Relaxed structures from a DFT study of aniline adsorbed on bare zinc-blende ZnS(110)

They can include metastable forms and reference structures, such as a clean host or a free molecule. Learned potentials proposed many of the starting structures, and made any amorphous part.

A slab (C6H7NS30Zn30), relaxed in r2SCAN+rVV10 with the first 24 atoms held:
74
Lattice="11.3905 0 0 0 10.7391 0 0 0 29" pbc="T T F"
S 1.899 3.935 5
S 5.695 3.935 5.001
S 9.492 3.935 5
S 1.899 9.304 5
S 5.695 9.304 5.001
S 9.492 9.304 5
Zn 0 5.002 5.55
Zn 3.797 5.002 5.551
Zn 7.594 5.002 5.551
Zn 0 10.371 5.551
Zn 3.797 10.371 5.551
Zn 7.594 10.371 5.551
S 0 1.351 7.039
S 3.797 1.351 7.039
S 7.594 1.351 7.039
Zn 1.899 2.704 6.959
Zn 5.695 2.704 6.959
Zn 9.492 2.704 6.959
S 0 6.721 7.039
S 3.797 6.72 7.039
S 7.594 6.72 7.039
Zn 1.899 8.074 6.959
Zn 5.695 8.073 6.959
Zn 9.492 8.074 6.959
Zn 0.004 0 8.948
Zn 3.799 0.007 8.937
S 1.902 3.994 8.937
S 5.682 3.991 8.945
S 9.485 4.01 8.919
Zn 0.009 5.355 8.912
Zn 3.79 5.378 8.944
Zn 7.573 5.356 8.916
S 1.905 9.384 8.932
S 5.694 9.381 8.932
S 9.488 9.39 8.902
Zn 7.59 0.011 8.958
S 11.374 1.33 10.842
S 3.796 1.351 10.843
S 0.019 6.749 10.766
S 3.771 6.735 10.84
S 7.573 6.729 10.783
Zn 9.49 8.073 10.831
S 7.606 1.318 10.891
Zn 1.875 2.675 10.894
Zn 5.715 2.676 10.911
Zn 9.498 2.693 10.859
Zn 1.876 8.143 10.938
Zn 5.68 8.089 10.904
Zn 0.063 5.066 12.248
Zn 3.811 5.001 12.301
Zn 7.576 5.04 12.275
Zn 3.764 10.365 12.331
Zn 7.613 10.37 12.489
Zn 11.282 10.562 12.623
S 9.53 4.031 12.783
S 9.481 9.169 12.806
S 1.901 3.933 12.863
S 5.713 3.936 12.873
S 5.659 9.29 12.873
S 1.842 9.362 12.895
H 8.356 2.052 13.926
H 10.716 2.101 13.88
N 10.853 1.17 14.278
C 8.434 1.244 14.644
H 0.287 1.197 14.87
C 9.692 0.75 15.001
H 6.326 1.146 14.987
C 7.293 0.738 15.26
C 9.797 10.501 15.969
H 10.772 10.098 16.224
C 7.395 10.474 16.217
C 8.651 9.999 16.573
H 6.505 10.067 16.678
H 8.743 9.218 17.316

A slab (C6H7NS30Zn30), relaxed in r2SCAN+rVV10 with the first 24 atoms held:
74
Lattice="11.3905 0 0 0 10.7391 0 0 0 29" pbc="T T F"
S 1.899 3.935 5
S 5.695 3.935 5.001
S 9.492 3.935 5
S 1.899 9.304 5
S 5.695 9.304 5.001
S 9.492 9.304 5
Zn 0 5.002 5.55
Zn 3.797 5.002 5.551
Zn 7.594 5.002 5.551
Zn 0 10.371 5.551
Zn 3.797 10.371 5.551
Zn 7.594 10.371 5.551
S 0 1.351 7.039
S 3.797 1.351 7.039
S 7.594 1.351 7.039
Zn 1.899 2.704 6.959
Zn 5.695 2.704 6.959
Zn 9.492 2.704 6.959
S 0 6.721 7.039
S 3.797 6.72 7.039
S 7.594 6.72 7.039
Zn 1.899 8.074 6.959
Zn 5.695 8.073 6.959
Zn 9.492 8.074 6.959
Zn 11.386 0.01 8.944
S 1.898 4.011 8.934
S 5.693 4.019 8.903
S 9.5 4.013 8.932
Zn 0.003 5.376 8.936
Zn 7.599 5.368 8.947
S 1.888 9.361 8.945
S 5.689 9.38 8.919
S 9.498 9.365 8.936
Zn 3.778 10.727 8.918
Zn 7.605 10.725 8.913
Zn 3.795 5.38 8.958
S 3.78 1.36 10.786
S 7.616 1.378 10.768
S 11.369 1.366 10.842
Zn 5.698 2.705 10.835
S 0.002 6.721 10.842
S 7.581 6.7 10.838
Zn 1.886 2.72 10.907
Zn 9.473 2.772 10.938
S 3.812 6.689 10.89
Zn 1.92 8.046 10.911
Zn 9.472 8.046 10.893
Zn 5.704 8.063 10.859
Zn 7.657 10.433 12.249
Zn 11.363 4.997 12.331
Zn 0.015 10.37 12.302
Zn 3.78 10.408 12.276
Zn 3.822 4.997 12.48
Zn 7.496 5.196 12.621
S 5.692 3.806 12.808
S 5.734 9.397 12.785
S 1.869 3.924 12.876
S 9.442 3.992 12.894
S 1.917 9.305 12.873
S 9.496 9.302 12.862
H 6.931 7.476 13.87
H 4.574 7.404 13.96
N 7.085 6.548 14.271
C 4.673 6.602 14.681
H 7.918 6.589 14.849
C 5.941 6.121 15.016
H 2.571 6.481 15.062
C 3.548 6.087 15.319
C 6.075 5.138 15.986
H 7.058 4.745 16.224
C 3.678 5.088 16.279
C 4.944 4.627 16.613
H 2.801 4.676 16.759
H 5.059 3.85 17.358

A slab (C6H7NS30Zn30), relaxed in r2SCAN+rVV10 with the first 24 atoms held:
74
Lattice="11.3905 0 0 0 10.7391 0 0 0 29" pbc="T T F"
S 1.899 3.935 5
S 5.695 3.935 5.001
S 9.492 3.935 5
S 1.899 9.304 5
S 5.695 9.304 5.001
S 9.492 9.304 5
Zn 0 5.002 5.55
Zn 3.797 5.002 5.551
Zn 7.594 5.002 5.551
Zn 0 10.371 5.551
Zn 3.797 10.371 5.551
Zn 7.594 10.371 5.551
S 0 1.351 7.039
S 3.797 1.351 7.039
S 7.594 1.351 7.039
Zn 1.899 2.704 6.959
Zn 5.695 2.704 6.959
Zn 9.492 2.704 6.959
S 0 6.721 7.039
S 3.797 6.72 7.039
S 7.594 6.72 7.039
Zn 1.899 8.074 6.959
Zn 5.695 8.073 6.959
Zn 9.492 8.074 6.959
Zn 3.791 0.005 8.936
S 1.905 3.992 8.945
S 5.686 3.996 8.935
S 9.496 4.011 8.92
Zn 0.015 5.359 8.919
Zn 3.797 5.379 8.944
Zn 7.58 5.355 8.914
S 1.896 9.38 8.935
S 5.685 9.382 8.932
S 9.492 9.388 8.904
Zn 7.586 10.736 8.945
Zn 0 0.011 8.957
S 7.6 1.331 10.834
S 3.79 1.351 10.841
S 0.01 6.73 10.789
S 3.812 6.734 10.842
S 7.567 6.745 10.771
Zn 9.482 8.075 10.838
S 11.371 1.321 10.889
Zn 1.874 2.678 10.911
Zn 5.711 2.677 10.891
Zn 9.478 2.692 10.859
Zn 1.904 8.089 10.911
Zn 5.708 8.139 10.936
Zn 0.012 5.036 12.278
Zn 3.777 4.999 12.303
Zn 7.53 5.06 12.252
Zn 3.813 10.366 12.331
Zn 11.355 10.36 12.466
Zn 7.674 10.569 12.618
S 9.452 4.02 12.789
S 9.482 9.182 12.809
S 1.876 3.934 12.874
S 5.688 3.931 12.861
S 1.917 9.296 12.88
S 5.733 9.358 12.892
H 8.225 2.107 13.868
H 10.577 2.007 14.02
N 8.05 1.182 14.267
C 10.45 1.206 14.739
H 7.202 1.235 14.821
C 9.169 0.74 15.04
H 1.15 1.051 15.167
C 0.161 0.672 15.4
C 8.997 10.495 16.003
H 8.003 10.116 16.216
C 11.385 10.412 16.353
C 10.105 9.967 16.656
H 0.854 9.986 16.853
H 9.963 9.19 17.396

A slab (C6H7NS30Zn30), relaxed in r2SCAN+rVV10 with the first 24 atoms held:
74
Lattice="11.3905 0 0 0 10.7391 0 0 0 29" pbc="T T F"
S 1.899 3.935 5
S 5.695 3.935 5.001
S 9.492 3.935 5
S 1.899 9.304 5
S 5.695 9.304 5.001
S 9.492 9.304 5
Zn 0 5.002 5.55
Zn 3.797 5.002 5.551
Zn 7.594 5.002 5.551
Zn 0 10.371 5.551
Zn 3.797 10.371 5.551
Zn 7.594 10.371 5.551
S 0 1.351 7.039
S 3.797 1.351 7.039
S 7.594 1.351 7.039
Zn 1.899 2.704 6.959
Zn 5.695 2.704 6.959
Zn 9.492 2.704 6.959
S 0 6.721 7.039
S 3.797 6.72 7.039
S 7.594 6.72 7.039
Zn 1.899 8.074 6.959
Zn 5.695 8.073 6.959
Zn 9.492 8.074 6.959
Zn 3.793 -0.001 8.948
Zn 11.388 0.006 8.937
S 1.894 3.995 8.936
S 5.702 4.01 8.919
S 9.505 3.991 8.945
Zn 0.006 5.379 8.943
Zn 3.787 5.354 8.913
Zn 7.614 5.356 8.917
S 1.891 9.383 8.932
S 5.699 9.39 8.902
S 9.493 9.381 8.933
Zn 7.596 0.012 8.958
S 3.811 1.33 10.841
S 0 1.351 10.842
S 0.024 6.735 10.841
S 3.776 6.749 10.766
S 7.613 6.729 10.784
Zn 5.695 8.074 10.832
S 7.58 1.319 10.891
Zn 1.92 2.676 10.894
Zn 5.688 2.693 10.859
Zn 9.472 2.676 10.911
Zn 1.919 8.142 10.937
Zn 9.506 8.089 10.905
Zn 3.733 5.066 12.248
Zn 7.61 5.04 12.275
Zn 11.375 5 12.301
Zn 0.031 10.365 12.331
Zn 7.572 10.369 12.487
Zn 3.901 10.563 12.622
S 5.656 4.03 12.784
S 5.703 9.171 12.806
S 1.895 3.933 12.862
S 9.473 3.936 12.873
S 9.526 9.292 12.874
S 1.951 9.361 12.895
H 6.821 2.048 13.937
H 4.462 2.102 13.879
N 4.321 1.171 14.277
C 6.738 1.241 14.656
H 3.494 1.2 14.864
C 5.478 0.75 15.006
H 8.845 1.136 15.008
C 7.875 0.732 15.276
C 5.365 10.501 15.974
H 4.389 10.1 16.224
C 7.766 10.468 16.233
C 6.508 9.996 16.583
H 8.653 10.059 16.699
H 6.41 9.215 17.326

A slab (C6H7NS30Zn30), relaxed in r2SCAN+rVV10 with the first 24 atoms held:
74
Lattice="11.3905 0 0 0 10.7391 0 0 0 29" pbc="T T F"
S 1.899 3.935 5
S 5.695 3.935 5.001
S 9.492 3.935 5
S 1.899 9.304 5
S 5.695 9.304 5.001
S 9.492 9.304 5
Zn 0 5.002 5.55
Zn 3.797 5.002 5.551
Zn 7.594 5.002 5.551
Zn 0 10.371 5.551
Zn 3.797 10.371 5.551
Zn 7.594 10.371 5.551
S 0 1.351 7.039
S 3.797 1.351 7.039
S 7.594 1.351 7.039
Zn 1.899 2.704 6.959
Zn 5.695 2.704 6.959
Zn 9.492 2.704 6.959
S 0 6.721 7.039
S 3.797 6.72 7.039
S 7.594 6.72 7.039
Zn 1.899 8.074 6.959
Zn 5.695 8.073 6.959
Zn 9.492 8.074 6.959
Zn 0 0.01 8.944
S 1.901 4.011 8.935
S 5.695 4.019 8.904
S 9.503 4.013 8.932
Zn 0.006 5.375 8.936
Zn 7.601 5.367 8.946
S 1.891 9.361 8.945
S 5.692 9.38 8.919
S 9.501 9.366 8.935
Zn 3.781 10.728 8.919
Zn 7.607 10.725 8.913
Zn 3.798 5.381 8.957
S 3.787 1.361 10.788
S 7.621 1.377 10.769
S 11.376 1.365 10.842
Zn 5.705 2.706 10.837
S 0.007 6.721 10.841
S 7.587 6.701 10.835
Zn 1.893 2.72 10.91
Zn 9.48 2.77 10.936
S 3.817 6.69 10.89
Zn 1.924 8.047 10.911
Zn 9.477 8.046 10.891
Zn 5.71 8.062 10.859
Zn 11.374 4.997 12.331
Zn 0.021 10.37 12.302
Zn 3.786 10.407 12.278
Zn 7.66 10.432 12.251
Zn 3.833 4.994 12.471
Zn 7.512 5.197 12.618
S 5.704 3.811 12.808
S 5.738 9.393 12.787
S 1.88 3.927 12.879
S 9.455 3.988 12.892
S 1.923 9.304 12.874
S 9.501 9.301 12.861
H 6.967 7.476 13.871
H 4.614 7.391 13.997
N 7.131 6.549 14.269
C 4.727 6.588 14.717
H 7.975 6.594 14.831
C 6.002 6.114 15.032
H 2.632 6.449 15.125
C 3.615 6.063 15.367
C 6.157 5.129 15.997
H 7.146 4.743 16.22
C 3.765 5.062 16.321
C 5.039 4.608 16.637
H 2.897 4.641 16.81
H 5.168 3.829 17.378
